Computed values

Task: estimate the HSE06 result for a hydrogen-on-antimony substitution in Al2SbAs (P-4m2, tetragonal) (an ordered alloy, with the pure elements as reservoirs) (remark: not checked against measurements).
Answer: ΔH_f (E_F = E_VBM + E_g/2) 2.31 eV, defect charge state q (E_F at midgap) 0.00 e, charge-state +2 formation energy (E_F at the VB maximum) 1.79 eV and charge-state 0 formation energy (E_F at the VB maximum) 2.31 eV

Task: estimate the r²SCAN on HSE06 geometries result for the yttrium–chlorine complex (Y_Zr–Cl_O) in m-zirconia (charge -1, spin 1/2, on the O site with 3 Zr at a mean 2.09 Å, about C1 symmetry, nucleus: Zr with 7 O at 2.06 to 2.29 Å, 5.56 Å from the atom with the most spin) (remark: hardly checked against measurements for such a metal; the orbital term is left out, and may be large; the isotropic part lacks core polarization; in a test radical the isotropic part was over 25% off the all-electron value).
Answer: Zr-91 spin-dipolar hyperfine constant A_dip (A∥ = A_iso + 2A_dip) 0.36 MHz

Task: estimate the r2SCAN result for the (10-10) face of TaN (tantalum nitride) (P-62m, hexagonal) (ε-phase structure, 18.0 Å slab, with a stepped cut in a cell of 2.91 × 10.40 Å, on one of the slab's two faces, for the Ta atom 0.42 Å below the outermost atom) (remark: r2SCAN probably overstates the clean faces' magnetism; may depend on the slab's thickness).
Answer: Bader effective charge Q 2.38 e and closest Ta-N contact 1.968 Å

Task: estimate the RPBE ΔSCF on r²SCAN+rVV10 geometries result for a C atom (bonded to H and 2 C, and to 2 Co of the surface) of intact adsorbed MgCp2 on adsorbate-free Co(0001) (coverage 1.19 per nm²) (remark: not checked against measurements; partly dissociated, with a bond stretched by over 18%; at best metastable, as a reacted form is lower).
Answer: core-level C 1s binding-energy shift (relative to C bonded to H, 2 C and Mg in gaseous MgCp2, after adding the adsorbate-free surface's work function) -0.47 eV

Task: estimate the rev-vdW-DF2 result for the IrCl(CO)3* → Ir(CO)3* + Cl* step on IrSi(011) with Si termination, axes b < a < c, and 19.1 Ir per nm² preadsorbed (1.57 nm² cell) (remark: this method missed its lab check on clean surfaces' barriers; the clean surface's value is doubtful; it binds differently on the clean surface).
Answer: transition-state energy relative to that on the clean surface, both referenced to the gas phase -0.79 eV

Task: estimate the rev-vdW-DF2 result for the band of the Hf-Cl stretch of Cl bonded to Hf (2 modes per cell) at the reacting site after the step O-HfCl3* + tBuOH → O-HfCl2(OtBu)* + HCl (earlier: HfCl4 binds at O-H and loses Cl as HCl) on (101) surface of α-cristobalite SiO2 with 4.9 Q³ silanols/nm² (1.6 nm² cell) (remark: not checked against measurements; the product may have lower forms; less sure, as it couples to atoms that were held).
Answer: I_IR per cell (E ⊥ surface) 24 km/mol

Q: What does r²SCAN+rVV10 give for the band of the antisymmetric deformation of CH3 bonded to N (the lower in wavenumber of 2 such; 2 modes per cell) at the reacting site after the step SiMe3(NMe2) → SiMe3* + NMe2* on bare W(110) (1.1 nm² cell) (remark: such values missed their lab check in r2SCAN+rVV10; the product may have lower forms)?
A: The intensity-weighted ⟨ν̃_harm⟩ is 1379 cm-1 and the ω_harm (D in place of H) is 987 cm-1.

Q: What does r2SCAN give for hcp Ru (10-13)[1-210] symmetric tilt grain boundary containing Nb (most stable site, one solute atom per 0.67 nm²)?
A: The minimum Nb-Ru distance from the solute is 2.73 Å, the Bader partial charge of the Nb impurity atom is 1.33 e and the volume of the Voronoi polyhedron around the Nb solute is 15.2 Å³.

Q: What does r²SCAN+rVV10 give for single Zr atom on freestanding monolayer 1H-MoTe2 with an O_Te substitutional defect in the upper face (where it lands from above)?
A: The net atomic charge of Zr from Bader analysis is 1.51 e, the shortest Zr–O distance d_min is 2.05 Å, the shortest Zr–Mo distance d_min is 2.66 Å and the shortest Zr–Te distance d_min is 2.74 Å.

Q: What does r2SCAN give for F on Te's site in zinc-blende CdTe (F-43m) (net spin 1 μB at charge 0 and 0 μB at charge -1) (remark: one charge is never the lowest (negative U); it has rearranged away from the named sites; this method missed its lab check)?
A: The ε(1-/0) − E_v is 0.67 eV and the E_c − ε(1-/0) is 0.50 eV.

Q: What does r²SCAN on HSE06 geometries give for the niobium–indium complex (Nb_Hf–In_Hf) in m-hafnium oxide (charge -1, spin 1/2, about C1 symmetry, nucleus: In with 7 O at 2.12 to 2.39 Å, part of the defect, 3.84 Å from the atom with the most spin)?
A: The e²Qq/h of ¹¹⁵In is -68.7 MHz and the site spin magnetisation (Voronoi-cell integration) is 0.005 electrons.

Task: estimate the r2SCAN result for monoclinic (P21/c) Hf0.5Zr0.5O2 with Sn on 6.25% of the cation sites (clamped to the polar phase's (111) plane at -2% biaxial strain, in its own lowest orientation, one quasi-random Hf15Zr15Sn2O64 cell) (remark: not checked against measurements; the monoclinic phase is strongly distorted).
Answer: minimum pseudocubic lattice parameter 5.052 Å, intermediate pseudocubic lattice parameter 5.169 Å and largest pseudocubic lattice parameter 5.376 Å